DFT results

We ran DFT (r2SCAN) on Na3Cr3GeSe8 (space group R-3m) and found that its Cr–Se nearest-neighbor distance is 2.55 Å, its Ge–Se nearest-neighbor distance is 2.57 Å and its Na–Se nearest-neighbor distance is 2.97 Å. When trigonal LiEuNiF6 (space group P-31c, no. 163) is calculated with hybrid DFT (HSE06), the calculated bandgap is 3.39 eV. When monoclinic K2Li2ThTe4 (space group C2/m, no. 12) is calculated with r2SCAN+rVV10 shifted to the HSE06 gap, the refractive index (589 nm, nearly ⊥ bc plane) is 2.69, the refractive index along the b axis at 589 nm is 2.81 and the RI at 589 nm (4° from the c axis) is 2.84. We ran DFT (r2SCAN) on tetragonal VFe2 (space group I4/mmm, no. 139) and found that its V–Fe nearest-neighbor distance is 2.52 Å. We ran r2SCAN+rVV10 on rhombohedral Ta2Mo2O11 (space group R-3m, no. 166) and found that its mean atoms-in-molecules (AIM) charge on Ta is 3.11 e, its mean atoms-in-molecules (AIM) charge on Mo is 2.78 e and its mean atoms-in-molecules (AIM) charge on O is -1.07 e. When monoclinic Y2Ir2Ga (space group C2/c, no. 15) is calculated with DFT (r2SCAN), the Drude plasma energy ħΩ_p is 2.29 eV, the Fermi-surface rms average of vF is 2.46 ×10⁵ m/s, the ρλ is 27.0 ×10⁻¹⁶ Ω m², the ωp,min is 1.56 eV, the largest intraband plasma frequency is 2.88 eV and the product of resistivity and electron mean free path along the most favourable axis is 18.2 ×10⁻¹⁶ Ω m². When monoclinic CeScO3Cl (space group C2/m, no. 12) is calculated with hybrid DFT (HSE06), the calculated Eg (direct) is 3.56 eV, the calculated Eg^SOC is 3.42 eV and the calculated smallest direct gap including spin–orbit coupling (SOC) is 3.42 eV. We ran r2SCAN+rVV10 on monoclinic CuPO4 (space group Cc, no. 9) and found that its calculated Eg (direct) is 1.15 eV. We ran DFT (r2SCAN) on orthorhombic ScHf2P3 (space group Pnma, no. 62) and found that its density of states at the Fermi energy is 0.36 per eV per atom. We ran DFT (r2SCAN) on Ti5Mo3 (space group Pmm2) and found that its width of the hyperbolic frequency range is 0.00 eV and its avg. Im ε_inter for λ from 800 to 2500 nm is 50. When orthorhombic Ce2(CN2)NBr (space group Cmmm, no. 65) is calculated with DFT (r2SCAN), the E_form is -1.47 eV/atom. We ran r2SCAN+rVV10 on monoclinic Nb4OTe9I4 (space group C2/c, no. 15) and found that its electron band mass is 3.70 m_e.